{"formula": "4H-SiC", "sg": "P63mc", "case": "Se on C's site, 4H polytype, hexagonal (h) C site, charge +2, no free-carrier scattering, averaged over directions", "xc": "r2SCAN + T-matrix and Boltzmann transport", "remark": "this method missed its lab check on dopants that give free carriers; the defect's scattering is probably a little low", "defect concentration at which κ_latt(300 K) is 10% below its defect-free value [per cm³]": 2.5e+18, "defect concentration at which κ_latt(300 K) is 50% below its defect-free value [per cm³]": 5.7e+19}